At the DFT (r2SCAN) level, TiPd2Cu (Pmmn) shows an absolute value of the nuclear quadrupole coupling constant of palladium of 47.0 MHz, a highest pure quadrupole resonance frequency of palladium of 13.5 MHz, an electric field gradient V_zz at Cu of 4.13 ×10²¹ V/m², a copper electric field gradient (EFG) asymmetry parameter of 0.27, an absolute value of the nuclear quadrupole coupling constant of copper of 22.0 MHz and a highest pure quadrupole resonance frequency of copper of 11.1 MHz.
According to DFT (r2SCAN), Ba₂Sr₂PdAu₂ (C2/m) has an absolute value of the nuclear quadrupole coupling constant of strontium of 36.7 MHz, a highest pure quadrupole resonance frequency of strontium of 6.06 MHz, an electric field gradient V_zz at Pd of -2.86 ×10²¹ V/m², a palladium electric field gradient (EFG) asymmetry parameter of 0.60, an absolute value of the nuclear quadrupole coupling constant of palladium of 45.7 MHz and a highest pure quadrupole resonance frequency of palladium of 12.9 MHz.
At the r²SCAN+U+rVV10 level, C₁₂H₂₄Ba₂Cl₂N₄NiO₁₈ (P1̄) shows an absolute value of the nuclear quadrupole coupling constant of nickel of 15.4 MHz, a highest pure quadrupole resonance frequency of nickel of 8.82 MHz, an electric field gradient V_zz at Cl of -4.02 ×10²¹ V/m², a chlorine electric field gradient (EFG) asymmetry parameter of 0.48, an absolute value of the nuclear quadrupole coupling constant of chlorine of 7.94 MHz and a highest pure quadrupole resonance frequency of chlorine of 4.12 MHz.
According to DFT (r2SCAN), cuprous sulfate (C2/c) has an absolute value of the nuclear quadrupole coupling constant of sulfur of 1.34 MHz and a highest pure quadrupole resonance frequency of sulfur of 0.680 MHz.
At the r²SCAN+U level, NiVSbO₆ (P3̄1c) shows an absolute value of the nuclear quadrupole coupling constant of vanadium of 2.25 MHz, a highest pure quadrupole resonance frequency of vanadium of 0.482 MHz, an electric field gradient V_zz at Sb of 4.03 ×10²¹ V/m², an antimony electric field gradient (EFG) asymmetry parameter of 0.00, an absolute value of the nuclear quadrupole coupling constant of antimony of 52.9 MHz and a highest pure quadrupole resonance frequency of antimony of 15.9 MHz.
According to DFT (r2SCAN), Sr2Au3Zn4Bi (P-4m2) has an absolute value of the nuclear quadrupole coupling constant of bismuth of 561 MHz and a highest pure quadrupole resonance frequency of bismuth of 93.5 MHz.
At the DFT (r2SCAN) level, Na3Ho3HfS8 (R-3m) shows an absolute value of the nuclear quadrupole coupling constant of hafnium of 133 MHz and a highest pure quadrupole resonance frequency of hafnium of 28.6 MHz.
At the DFT (r2SCAN) level, ScCoNiSi₂ (I4̄m2) shows an absolute value of the nuclear quadrupole coupling constant of cobalt of 16.0 MHz, a highest pure quadrupole resonance frequency of cobalt of 3.43 MHz, an electric field gradient V_zz at Ni of -0.75 ×10²¹ V/m², a nickel electric field gradient (EFG) asymmetry parameter of 0.00, an absolute value of the nuclear quadrupole coupling constant of nickel of 2.93 MHz and a highest pure quadrupole resonance frequency of nickel of 1.47 MHz.
According to r²SCAN+U, Ba₄Sn₃MoO₁₂ (I4/mmm) has an absolute value of the nuclear quadrupole coupling constant of molybdenum of 6.06 MHz and a highest pure quadrupole resonance frequency of molybdenum of 1.82 MHz.
At the DFT (r2SCAN) level, VCrB3 (Cmcm) shows an absolute value of the nuclear quadrupole coupling constant of chromium of 6.79 MHz and a highest pure quadrupole resonance frequency of chromium of 3.59 MHz.
At the DFT (r2SCAN) level, HfZrZn17 (R3m) shows an absolute value of the nuclear quadrupole coupling constant of zirconium of 5.92 MHz and a highest pure quadrupole resonance frequency of zirconium of 1.78 MHz.
According to DFT (r2SCAN), SrIrPdGe2 (I-4m2) has an absolute value of the nuclear quadrupole coupling constant of palladium of 59.4 MHz, a highest pure quadrupole resonance frequency of palladium of 17.8 MHz, an electric field gradient V_zz at Ge of -6.07 ×10²¹ V/m², a germanium electric field gradient (EFG) asymmetry parameter of 0.75, an absolute value of the nuclear quadrupole coupling constant of germanium of 28.8 MHz and a highest pure quadrupole resonance frequency of germanium of 4.57 MHz.
According to r²SCAN+U, Cu₃TaNbO₈ (P1) has an absolute value of the nuclear quadrupole coupling constant of niobium of 58.2 MHz and a highest pure quadrupole resonance frequency of niobium of 9.45 MHz.
At the DFT (r2SCAN) level, Pd2Pt6Ga (P42/mnm) shows an absolute value of the nuclear quadrupole coupling constant of gallium of 2.22 MHz and a highest pure quadrupole resonance frequency of gallium of 1.14 MHz.
According to DFT (r2SCAN), Sc8Ga2Al (Immm) has an absolute value of the nuclear quadrupole coupling constant of aluminum of 2.48 MHz and a highest pure quadrupole resonance frequency of aluminum of 0.744 MHz.
According to DFT (r2SCAN), MnPd₅Ga (P4/mmm) has an absolute value of the nuclear quadrupole coupling constant of gallium of 6.47 MHz and a highest pure quadrupole resonance frequency of gallium of 3.24 MHz.
At the DFT (r2SCAN) level, Hf₃Co₂Pd (P4/mmm) shows an absolute value of the nuclear quadrupole coupling constant of palladium of 60.0 MHz and a highest pure quadrupole resonance frequency of palladium of 18.0 MHz.
According to r²SCAN+rVV10, La₅CoBi₂ (Pbam) has an absolute value of the nuclear quadrupole coupling constant of bismuth of 95.0 MHz and a highest pure quadrupole resonance frequency of bismuth of 15.3 MHz.
According to DFT (r2SCAN), MgZn (Pnma) has an absolute value of the nuclear quadrupole coupling constant of zinc of 11.6 MHz and a highest pure quadrupole resonance frequency of zinc of 3.40 MHz.
According to DFT (r2SCAN), Ba2PdZn4Si3 (P-4m2) has an absolute value of the nuclear quadrupole coupling constant of palladium of 182 MHz and a highest pure quadrupole resonance frequency of palladium of 54.7 MHz.
At the r²SCAN+rVV10 level, CsRbCaBr4 (I4mm) shows an absolute value of the nuclear quadrupole coupling constant of rubidium of 4.35 MHz, a highest pure quadrupole resonance frequency of rubidium of 2.18 MHz, an electric field gradient V_zz at Ca of -0.43 ×10²¹ V/m², a calcium electric field gradient (EFG) asymmetry parameter of 0.00, an absolute value of the nuclear quadrupole coupling constant of calcium of 0.421 MHz and a highest pure quadrupole resonance frequency of calcium of 0.090 MHz.
According to DFT (r2SCAN), LaPdCuGa₂ (I4̄m2) has an absolute value of the nuclear quadrupole coupling constant of palladium of 84.1 MHz, a highest pure quadrupole resonance frequency of palladium of 25.2 MHz, an electric field gradient V_zz at Cu of 0.79 ×10²¹ V/m², a copper electric field gradient (EFG) asymmetry parameter of 0.00, an absolute value of the nuclear quadrupole coupling constant of copper of 4.19 MHz and a highest pure quadrupole resonance frequency of copper of 2.10 MHz.
According to DFT (r2SCAN), KRu₄O₈ (I4/m) has an absolute value of the nuclear quadrupole coupling constant of ruthenium of 105 MHz and a highest pure quadrupole resonance frequency of ruthenium of 29.4 MHz.
At the DFT (r2SCAN) level, Cu₂HfTe₂S (C2/m) shows an absolute value of the nuclear quadrupole coupling constant of sulfur of 7.44 MHz and a highest pure quadrupole resonance frequency of sulfur of 3.76 MHz.
At the r²SCAN+U level, CuNiSnO₄ (Imma) shows an absolute value of the nuclear quadrupole coupling constant of nickel of 9.04 MHz, a highest pure quadrupole resonance frequency of nickel of 4.53 MHz, an electric field gradient V_zz at Sn of 8.94 ×10²¹ V/m² and a tin electric field gradient (EFG) asymmetry parameter of 0.91.
According to r²SCAN+U+rVV10, CsBiFeCl₆ (C2) has an absolute value of the nuclear quadrupole coupling constant of bismuth of 31.8 MHz, a highest pure quadrupole resonance frequency of bismuth of 5.28 MHz, an electric field gradient V_zz at Fe of 21.2 ×10²¹ V/m² and an iron electric field gradient (EFG) asymmetry parameter of 0.10.
According to DFT (r2SCAN), BaMnGe (P4/nmm) has an absolute value of the nuclear quadrupole coupling constant of manganese of 10.8 MHz, a highest pure quadrupole resonance frequency of manganese of 3.24 MHz, an electric field gradient V_zz at Ge of 3.04 ×10²¹ V/m², a germanium electric field gradient (EFG) asymmetry parameter of 0.00, an absolute value of the nuclear quadrupole coupling constant of germanium of 14.4 MHz and a highest pure quadrupole resonance frequency of germanium of 2.40 MHz.
According to r²SCAN+U+rVV10, CeMnI₆ (P3̄1m) has an absolute value of the nuclear quadrupole coupling constant of iodine of 313 MHz and a highest pure quadrupole resonance frequency of iodine of 83.9 MHz.
According to r²SCAN+rVV10, IrPdBi₆ (R3̄) has an absolute value of the nuclear quadrupole coupling constant of bismuth of 373 MHz and a highest pure quadrupole resonance frequency of bismuth of 60.5 MHz.
At the DFT (r2SCAN) level, Ca₂Co₂RhIr₂B₄ (Fmmm) shows an absolute value of the nuclear quadrupole coupling constant of boron of 0.930 MHz and a highest pure quadrupole resonance frequency of boron of 0.472 MHz.
According to DFT (r2SCAN), KBaRhO₃ (C2/m) has an absolute value of the nuclear quadrupole coupling constant of barium of 28.1 MHz, a highest pure quadrupole resonance frequency of barium of 15.5 MHz, an electric field gradient V_zz at Rh of -9.80 ×10²¹ V/m² and a rhodium electric field gradient (EFG) asymmetry parameter of 0.73.
At the DFT (r2SCAN) level, Y₃Mg₃PdCuAu (P6̄) shows an absolute value of the nuclear quadrupole coupling constant of copper of 3.62 MHz and a highest pure quadrupole resonance frequency of copper of 1.81 MHz.